[PBEsol] single Mo adatom on Cu(111) with 0.25 ML Au substituted into the top layer (remark: not checked against measurements; the added element's arrangement is assumed): adatom migration barrier for hopping in the most favorable direction = 0.193 eV, exchange diffusion barrier with a surface atom = 0.884 eV
[r²SCAN+rVV10] single Ru adatom on Ta(110) with 0.25 ML Pd substituted into the top layer (remark: not checked against measurements; the added element's arrangement is assumed): adatom migration barrier for hopping in the most favorable direction = 1.111 eV, exchange diffusion barrier with a surface atom = 0.856 eV
[PBEsol] a single Mo adatom on Ru(0001) with a quarter monolayer of O (remark: not checked against measurements; the adatom is metastable, as it's lower once it enters or rearranges the surface; it may sink or react before it hops; the added element's arrangement is assumed): adatom migration barrier for hopping in the most favorable direction = 1.150 eV
[r²SCAN+rVV10] a single Pd adatom on W(110) (remark: this method missed its lab check on barriers): adatom migration barrier for hopping in the most favorable direction = 0.514 eV
[PBEsol] antimony adatom on molybdenum (110) (remark: the same calculation in r2SCAN+rVV10 missed its lab check on barriers): adatom migration barrier for hopping in the most favorable direction = 0.594 eV